According to TASK, interstitial H near the interface of amorphous Hf0.5Zr0.5O2 on amorphous SiO2 (4.5 Å into the amorphous Hf0.5Zr0.5O2 from interface 1, bonded to 1 O at charge +2, bonded to 1 Hf + 1 Zr at charge -2) (remark: one site in one model; shallow levels aren't counted; its depth differs with its charge) has a stable charge with the Fermi level at the VBM of amorphous Hf0.5Zr0.5O2 of 1 e and a stable charge with the Fermi level at the CBM of amorphous Hf0.5Zr0.5O2 of -2 e. According to RPBE ΔSCF on r2SCAN+rVV10 geometries, an O atom (bonded to C, and to 2 Mo of the surface) of intact adsorbed tricarbonyl(1,3-cyclohexadiene)ruthenium on 0.5 ML O(3-fold hollow)/Mo(110)-(2×1) (coverage 0.89 × 10¹⁴ cm⁻²) (remark: not checked against measurements; at best metastable, as a reacted form is lower) has a core-level O 1s binding-energy shift (relative to O bonded to C in gaseous Ru(chd)(CO)3, after adding the adsorbate-free surface's work function) of -2.65 eV. According to rev-vdW-DF2, PH3 on Al-terminated θ-CuAl2(001) has a zero-point energy change on adsorption of 0.06 eV, a net Bader charge on the adsorbate of -0.13 e, a work function change on adsorption (one adsorbate per 1.46 nm²) of -0.42 eV and a highest harmonic wavenumber of the adsorbate of 2342 cm-1. According to r2SCAN+rVV10, wurtzite GaN doped with 8.33% La on the cation sites ((0001)-oriented film at -2% biaxial strain, single Ga44La4N48 special quasirandom structure) (remark: not checked against measurements) has a longitudinal sound speed along c at open circuit of 7.61 km/s. At the HSE06 hybrid DFT level, the B(Si)–Ge(Si) complex in quartz (SiO2) (P3221) (charge +1, spin 1, about C1 symmetry, nucleus: O with 1 B at 1.45 Å and 1 Si at 1.68 Å, 2.36 Å from the atom with the most spin) (remark: HSE06, which gave the structure, may spread the hole too far) shows an isotropic ¹⁷O hyperfine coupling a of -19.4 MHz, an axial ¹⁷O hyperfine coupling b (A∥ = a + 2b) of -42.0 MHz, a quadrupole coupling eQVzz/h of ¹⁷O of 8.83 MHz, a field-gradient asymmetry η of 0.63, a net spin on the atom (in its Voronoi cell) of 0.518 electrons and a net s spin on the atom (in its PAW sphere) of 0.009 electrons. At the r2SCAN + transition-state theory level, vacant O site in amorphous In–Ga–Zn oxide (In:Ga:Zn = 1:3:2) (168-atom model no. 1) (remark: a learned potential made the glass; not checked against measurements; corrected for the glass's own relaxation) shows a log10 of the defect's diffusivity in cm²/s (at 100 °C, Fermi level at the conduction band minimum, with trapping at charge 0) of -21.2, a log10 of the defect's diffusivity in cm²/s (at 200 °C, Fermi level at the conduction band minimum, with trapping at charge 0) of -17.0, a log10 of the defect's diffusivity in cm²/s (at 300 °C, Fermi level at the conduction band minimum, with trapping at charge 0) of -14.3 and a log10 of the defect's diffusivity in cm²/s (at 400 °C, Fermi level at the conduction band minimum, with trapping at charge 0) of -12.5. According to r2SCAN on r2SCAN+rVV10 geometries, substitutional Nb_Hf defect at the (010) 180° domain wall of Pca2_1 HfO2 (Pbca-type wall (tetragonal X2⁻ mode changes sign, polar layers in register), net charge +1, defect at fractional position (0, 0, 0) of the nonpolar parent, wall area 53 Å² per defect) (remark: not checked against measurements; uncorrected for its images' field, which can attract the wall) has a binding energy to the wall (positive if they attract) of -0.006 eV and a size of its energy difference between the two domains of 0.000 eV. At the r2SCAN ΔSCF on HSE06 geometries level, an O atom (bonded to 3 Hf at 1.99 to 2.61 Å and 1 Ag at 2.35 Å; bonded to the added Ag; 1.2 Å into the amorphous HfO2 from the interface) at interstitial Ag (charge +1; 0.5 Å into the amorphous In3GaZn2O8 from the interface) in a stack of bilayer of a-HfO2 on top of a-In3GaZn2O8 (remark: atoms' shifts narrowly missed their lab check; one small model of the interface; includes a wider rearrangement of the stack; atoms move off their sites) shows a core-level O 1s binding-energy shift (relative to the same atom without the defect) of 0.31 eV. At the HISS level, a single oxygen vacancy with an added NH unit near the amorphous Al2O3/amorphous InGaZnO4 heterointerface (5.1 Å into the a-Al2O3 from interface 1) (remark: one site in one model; the same calculation in HSE06 missed its lab check) shows a transition level above valence band of amorphous InGaZnO4 (+2/0) of 1.63 eV. At the optB88-vdW//r2SCAN+rVV10 level, the reaction APTES → SiC9H23NO3* (in which the surface's N-Si bond parts; APTES = (3-aminopropyl)triethoxysilane) on amorphous Si3N4 surface with 4.3 NH2 nm⁻² and 4.3 NH nm⁻² (simulation cell cross-section 1.16 nm²) (remark: r2SCAN+rVV10 missed its lab check on barriers; its edge-sharing tetrahedra may be unusually reactive; one patch of a glass that a learned potential made; the slab has a lower form) shows a transition-state energy (relative to the separated reactants) of -0.02 eV. According to r2SCAN+rVV10//rev-vdW-DF2, the reaction CH3CH(CH3)NC(CH3)NC(CH3)CH3* → CH3CH(CH3)NC(CH3)NC(CH2)CH3* + H* on Al/Ni-terminated NiAl(110) (remark: not checked against measurements) has a reaction energy (each species adsorbed separately) of -0.32 eV. According to HSE06+D3(BJ), a dangling bond on an O atom bonded to two Hf, near the interface between amorphous HfO2 and 1L WSe2 (1.6 Å into the a-HfO2 from interface 1) (remark: one site in one model; shallow levels aren't counted) has a stable charge across the gap of monolayer WSe2 of -1 e.